Simulation summary

α-cristobalite SiO2(101) surface carrying 4.9 OCH3 per nm², recoil ejection of O from the surface, PKA: O with 2 O–Si bonds to the surface, depth from topmost atom: 3.31 Å, E_PKA = 12.02 eV, direction: outward normal, cell: 1.63 nm², temperature: 0 K, one trajectory by r²SCAN molecular dynamics → peak magnitude of the restoring force acting on the O recoil 8.16 eV/Å, O height change z − z_0 at the peak restoring force 0.98 Å, exit angle relative to the surface normal as the oxygen breaks free 21 °, lateral translational energy of O upon detachment from the surface 0.07 eV, kinetic energy E_k of the slab as the oxygen atom comes free of the surface 1.32 eV, maximum substrate atom displacement at the moment of O escape 2.52 Å